Computed values

Meep, on r²SCAN with the gap of HSE06 gives Li3LaSb2 (space group P-3m1) a wire grid polarizer contrast ratio at 365 nm of 26.4 dB and a WGP transmission T (λ = 365 nm) of 66 %.

Meep, on r²SCAN with the gap of VASP's r²SCAN gives Bi3Ir8Sb5Se6S2 (space group R3) (gap: own, wavelength: 365, period: 100, width: 30, height: 150) a wire grid polarizer contrast ratio at 365 nm of 48.1 dB and a WGP transmission T (λ = 365 nm) of 60 %.